Computed values

DFT-r2SCAN gives an O atom (bonded to 1 Ga and 2 Zn at 1.81 to 1.99 Å) in amorphous GaZnO_x (Ga/Zn = 1/5) (quenched structure 7, no defects) (remark: such values missed their lab check; a learned potential made the glass) a NQCC C_Q for ¹⁷O of 3.88 MHz and an asymmetry parameter of the nuclear quadrupole interaction of 0.68.

optB86b-vdW on r²SCAN geometries gives tin diffusion via vacancies in NV2 in P-31m (substitutional on the V site, paired with a V vacancy, chemical potentials limited by the elemental phases or spontaneous vacancy formation, competing compounds neglected) (remark: the same calculation in r2SCAN missed its lab check; diffusion in real samples may be far faster) a Q with thermal equilibrium vacancies (V-rich limit) of 5.05 eV and a Q with thermal equilibrium vacancies (N-rich limit) of 3.41 eV.